| Formula | Symmetry | System | Theory | Remark | Result | experiment |
|---|---|---|---|---|---|---|
| Ga2AlAs3 (gallium aluminum arsenide) | #157 | (10-10) facet, t_film = 12.0 Å | PET-MAD-S 1.6 (machine-learned potential) | - | surface energy per unit area 0.7 J/m2 | - |
| AlB5N6 | #5 | - | GGA-PBEsol | - | ΔEf -1.2 eV/atom | - |
| Rh2O3(II)-type alumina | - | Ni-on-Al substitution, 1 out of 16 | N12-SX | - | calculated widest gap in the density of states around EF 3.181 eV; calculated E_LUMO − E_HOMO 2.923 eV; total spin moment ms of the cell 1 Bohr magnetons; highest spin magnetic moment among all atomic sites 0.780 Bohr magnetons | undoped Al2O3 (phase not stated): band gap 8.8 eV |
| Pb2HfNbO6 | Fm-3m | - | MACE-MPA-0 (machine-learned potential) | - | bulk elastic modulus 163 GPa | - |
| ordered Cd0.5Zn0.5S0.625Te0.375 | #156 | Cl-on-S substitution (site 5 of 5), 1 out of 15 | GGA-PBEsol | - | substitution energy 0.6 eV | - |
| TaWReS6 (tantalum tungsten rhenium sulfide) | #8 | 2D sheet, 2L | vdW-DF2 | - | E_vac − E_CBM 5.1 eV | - |
| Y-Ir-Ga compound YIr4Ga6 | - | (001)-cut slab, thickness ≈ 9 Å, indices referred to the ordered cell | GGA-PBEsol | - | work function Φ 4.7 eV | - |
| Zr3Ti3SiAs2 | #189 | - | r²SCAN | - | lattice constant a 6.960 Å; unit-cell edge length c 3.778 Å; volumetric mass density 6.235 g cm⁻³; mean nearest-neighbour distance 2.667 Å; separation of the closest pair of atoms 2.529 Å | - |
| Ti2V2C3 (titanium vanadium carbide) | #12 | - | LDA | - | D(E) averaged from about 0.2 eV below to about 0.2 eV above EF 0.406 states/eV per atom | - |
| SnPd7Te8 (tin palladium telluride) | #10 | intermediate pair configuration | r²SCAN | - | closest separation of the Sn atom pair 4.155 Å | - |
| Fe10SnPb | C2/m | - | r²SCAN | doubtful: it includes the strain energy of another functional's geometry | ΔEf 0.2 eV/atom | - |
| Pt-Cu-Al compound Pt3Cu2Al3 | #99 | neutral antisite Pt on the Al sublattice (next to 6 Al, 4 Cu and 2 Pt), 32-atom host supercell, chemical potentials taken from the elemental phases | GGA-PBEsol | - | formation enthalpy -1.0 eV | - |
| Cd5ZnTe6 (cadmium zinc telluride) | #157 | (10-10) facet, t_film = 13.6 Å | HSE | - | E_vac − E_CBM 3.6 eV | - |
| tritin tetroxide (Sn3O4) | #14 | 2D sheet, 2L | rev-vdW-DF2 | - | conduction-band effective mass 0.51 m_0 | - |
| Fe-Ru-Ga compound FeRu3Ga2 | #38 | - | GGA-PBEsol | doubtful: it relaxed to a cell whose proportions differ from the given one's by over 8% | cell volume per atom 13 Å^3/atom | - |
| BaGaSnSb3 | P21/m | neutral Sb vacancy (next to 2 Ba, 3 Ga and 1 Sn), 24-atom cell | GGA-PBEsol | - | D(E) averaged from about 0.4 eV below to about 0.4 eV above EF 0.404 states/eV per atom | - |